Computed values

Calculations on Al4 Hf1 Pd5 (P4/mmm) with DFT-r2SCAN yield a Pd–Al nearest-neighbor distance of 2.61 Å and a Hf–Pd nearest-neighbor distance of 2.92 Å.

Calculations on B2 Fe5 Ta3 (P4/mbm) with DFT-r2SCAN yield a Fe–B nearest-neighbor distance of 2.09 Å, a Ta–Fe nearest-neighbor distance of 2.52 Å and a Ta–B nearest-neighbor distance of 2.53 Å.

Calculations on Rh1 Sn1 (Pnma) with DFT-r2SCAN yield a Rh–Sn nearest-neighbor distance of 2.66 Å.

With DFT-r2SCAN, we obtain for Ga1 In2 Pt9 (P4/mmm) a Pt–Ga nearest-neighbor distance of 2.74 Å, a shortest Pt–Pt distance of 2.74 Å and a Pt–In nearest-neighbor distance of 2.82 Å.

With r²SCAN+rVV10, we obtain for Co1 Se5 Ta2 (Cmcm) a Co–Se nearest-neighbor distance of 2.34 Å and a Ta–Se nearest-neighbor distance of 2.55 Å.

With r²SCAN+rVV10, we obtain for Cs3Tl3CdBr8 (R-3m) a Cd–Br nearest-neighbor distance of 2.82 Å, a Tl–Br nearest-neighbor distance of 3.31 Å and a Cs–Br nearest-neighbor distance of 3.52 Å.

With DFT-r2SCAN, we obtain for Fe3Al (P4/mmm) a shortest Fe–Fe distance of 2.49 Å and a Fe–Al nearest-neighbor distance of 2.55 Å.

Calculations on HfV4Mo5 (P4/mmm) with DFT-r2SCAN yield a V–Mo nearest-neighbor distance of 2.63 Å and a Hf–Mo nearest-neighbor distance of 2.86 Å.